DFT results

Within DD-PBE0 on HSE06 geometries, the (H_i + V_Zn) complex in zinc oxide (charge +1, spin 1, about Cs symmetry, nucleus: Zn with 4 O at 1.94 to 2.01 Å, 2.01 Å from the atom with the most spin, mean of 2 alike, the higher in isotropic coupling's size of 2 such) (remark: the isotropic part lacks core polarization) is found to have an a_iso(⁶⁷Zn) of -9.58 MHz and an axial hyperfine parameter b(⁶⁷Zn) (where A∥ = a + 2b) of -0.96 MHz. Within r²SCAN on HSE06 geometries, the (N_O + Li_Zn) complex in IGZO (P2/m, monoclinic) (Ga and Zn ordered in rows, charge +3, spin 1/2, on the O site with 2 Ga and 2 Zn at a mean 1.99 Å, about C1 symmetry, nucleus: Zn with 4 O at 1.93 to 2.16 Å, 3.01 Å from the atom with the most spin) (remark: the isotropic part lacks core polarization) is found to have an a_iso(⁶⁷Zn) of -1.02 MHz and an axial hyperfine parameter b(⁶⁷Zn) (where A∥ = a + 2b) of 0.30 MHz.